* CuHg3Co4S8 (R-3m, #166): HSE06 hybrid DFT electronic density of states near the Fermi level (within about 0.4 eV) 0.354 states/eV per atom
* RuAgCuO4 (Imma, #74): SCAN+rVV10 electronic density of states near the Fermi level (within about 0.4 eV) 0.240 states/eV per atom, near-E_F spin polarization -9.54 %, maximum site-projected spin moment 1.835 μ_B
* Hf2Ta3VC6 (P3m1, #156), Sc-for-Hf substitution (site 2 of 2), on 1 of 8 sublattice sites: HSE06 hybrid DFT electronic density of states near the Fermi level (within about 0.4 eV) 0.219 states/eV per atom
* Ge7Si5C4 (P1, #1), B-for-C substitution (site 1 of 4), on 1 of 8 sublattice sites: DFT-LDA electronic density of states near the Fermi level (within about 0.4 eV) 0.115 states/eV per atom